Computed values

When Pt3Cu4 (R3m) is calculated with MEAM (force field), the shear modulus (VRH average) is 54.67 GPa, the aggregate Young's modulus Y (VRH) is 149.8 GPa, the elastic stiffness constant C11 is 309.7 GPa, the elastic stiffness constant C12 is 167.2 GPa, the elastic stiffness constant C13 is 144.1 GPa and the elastic stiffness constant C33 is 228.5 GPa.

When HfTiPt9In (I4/mmm, #139) is calculated with PET-OMAD-S (machine-learned potential), the shear modulus (VRH average) is 93.94 GPa, the aggregate Young's modulus Y (VRH) is 246.9 GPa, the Γ-point frequency of the computational cell's topmost phonon branch is 232.5 cm-1, the excess enthalpy over a mechanical mixture of P4/mmm Ti2Pt9In and P4/mmm Hf2Pt9In is 5.883 meV per atom, the Poisson's ratio (Hill) is 0.314 and the v_L (polycrystal) is 4.301 km s⁻¹.

When Co4NiCu (P3m1) is calculated with EAM (force field), the shear modulus (VRH average) is 66.35 GPa, the aggregate Young's modulus Y (VRH) is 175.8 GPa, the elastic stiffness constant C11 is 263.6 GPa, the elastic stiffness constant C12 is 143.1 GPa, the elastic stiffness constant C13 is 97.31 GPa and the elastic stiffness constant C33 is 306.3 GPa.

When Fe5CoPd2Ni2 (P4/mmm, #123) is calculated with MACE-MPA-0 (machine-learned potential), the shear modulus (VRH average) is 63.90 GPa, the aggregate Young's modulus Y (VRH) is 169.2 GPa, the elastic stiffness constant C11 is 258.7 GPa, the elastic stiffness constant C12 is 64.49 GPa, the elastic stiffness constant C13 is 148.4 GPa and the elastic stiffness constant C33 is 211.5 GPa.

When RbZnAuTe2 (Cmme, #67) is calculated with MACE-MPA-0 (machine-learned potential), the shear modulus (VRH average) is 3.72 GPa, the aggregate Young's modulus Y (VRH) is 10.31 GPa, the Γ-point frequency of the computational cell's topmost phonon branch is 189.2 cm-1, the Poisson's ratio (Hill) is 0.387, the v_L (polycrystal) is 1.879 km s⁻¹ and the transverse elastic wave velocity in the polycrystal is 0.808 km s⁻¹.

When Mg4HgSeTe4 (Imm2, #44) is calculated with MACE-MPA-0+D3(BJ) (machine-learned potential), the shear modulus (VRH average) is 12.58 GPa, the aggregate Young's modulus Y (VRH) is 34.22 GPa, the Γ-point frequency of the computational cell's topmost phonon branch is 286.1 cm-1, the Poisson's ratio (Hill) is 0.360, the v_L (polycrystal) is 3.545 km s⁻¹ and the transverse elastic wave velocity in the polycrystal is 1.659 km s⁻¹.

When InGa3As2Sb2 (Cm) is calculated with PBEsol, the shear modulus (VRH average) is 29.53 GPa, the aggregate Young's modulus Y (VRH) is 75.13 GPa, the Γ-point frequency of the computational cell's topmost phonon branch is 233.9 cm-1, the Poisson's ratio (Hill) is 0.272, the Vickers hardness H_V from an empirical formula is 4.459 GPa and the v_L (polycrystal) is 4.131 km s⁻¹.

When Mg5HfAg4 (P4/mmm) is calculated with PET-OMAD-S (machine-learned potential), the shear modulus (VRH average) is 29.42 GPa, the aggregate Young's modulus Y (VRH) is 77.25 GPa, the elastic stiffness constant C11 is 94.59 GPa, the elastic stiffness constant C12 is 51.73 GPa, the elastic stiffness constant C13 is 62.43 GPa and the elastic stiffness constant C33 is 78.16 GPa.

We ran SevenNet-0 (machine-learned potential) on Hf5ZrIr4Cu2 (C2/m, #12) (remark: doubtful: it relaxed to a cell whose proportions differ from the given one's by over 8%) and found that its shear modulus (VRH average) is 20.80 GPa, its aggregate Young's modulus Y (VRH) is 59.77 GPa, its Γ-point frequency of the computational cell's topmost phonon branch is 174.9 cm-1, its Poisson's ratio (Hill) is 0.437, its v_L (polycrystal) is 3.551 km s⁻¹ and its transverse elastic wave velocity in the polycrystal is 1.188 km s⁻¹.

When Nb2RhAl3 (P63/mmc, #194) is calculated with r2SCAN, the shear modulus (VRH average) is 102.2 GPa, the aggregate Young's modulus Y (VRH) is 256.7 GPa, the elastic stiffness constant C11 is 305.5 GPa, the elastic stiffness constant C12 is 88.28 GPa, the elastic stiffness constant C13 is 123.6 GPa and the elastic stiffness constant C33 is 296.9 GPa.

We ran PET-OMat-S+D3(BJ) (machine-learned potential) on In2Ga6Se7S (Cm, #8) and found that its shear modulus (VRH average) is 16.69 GPa, its aggregate Young's modulus Y (VRH) is 42.10 GPa and its Poisson's ratio (Hill) is 0.262.

We ran PET-OMAD-S (machine-learned potential) on InAl3BAs5 (R3m, #160) and found that its shear modulus (VRH average) is 34.57 GPa, its aggregate Young's modulus Y (VRH) is 89.05 GPa, its elastic stiffness constant C11 is 114.9 GPa, its elastic stiffness constant C12 is 47.56 GPa, its elastic stiffness constant C13 is 38.66 GPa and its elastic stiffness constant C33 is 153.9 GPa.

When Cd3AlGa2Bi3Te3 (Cm, #8) is calculated with SevenNet-l3i5 (machine-learned potential), the shear modulus (VRH average) is 11.49 GPa, the aggregate Young's modulus Y (VRH) is 31.10 GPa, the Γ-point frequency of the computational cell's topmost phonon branch is 255.8 cm-1, the excess enthalpy over a mechanical mixture of R3m CdAlBiTe and R3m CdGaBiTe is 1.018 meV per atom, the Poisson's ratio (Hill) is 0.353 and the v_L (polycrystal) is 2.908 km s⁻¹.

We ran MACE-MPA-0 (machine-learned potential) on MnInSn (P4/mbm, #127) and found that its shear modulus (VRH average) is 30.50 GPa, its aggregate Young's modulus Y (VRH) is 75.37 GPa, its elastic stiffness constant C11 is 89.51 GPa, its elastic stiffness constant C12 is 35.13 GPa, its elastic stiffness constant C13 is 29.42 GPa and its elastic stiffness constant C33 is 66.29 GPa.

When OsFeP2 (Pmc21, #26) is calculated with SevenNet-0 (machine-learned potential) (remark: doubtful: it relaxed to a cell whose proportions differ from the given one's by over 8%), the shear modulus (VRH average) is 60.41 GPa, the aggregate Young's modulus Y (VRH) is 165.8 GPa, the Γ-point frequency of the computational cell's topmost phonon branch is 378.1 cm-1, the Poisson's ratio (Hill) is 0.373, the v_L (polycrystal) is 5.397 km s⁻¹ and the transverse elastic wave velocity in the polycrystal is 2.432 km s⁻¹.

We ran HSE06 on ZnCo3Te4O12 (P-1) (remark: not the ground state) and found that its shear modulus (VRH average) is 50.97 GPa, its aggregate Young's modulus Y (VRH) is 128.5 GPa, its largest on-site spin moment is 2.710 μB, its excess enthalpy over a mechanical mixture of Pnma CoTeO3 and Pnma ZnTeO3 is 0.079 meV per atom, its Poisson's ratio (Hill) is 0.261 and its v_L (polycrystal) is 4.939 km s⁻¹.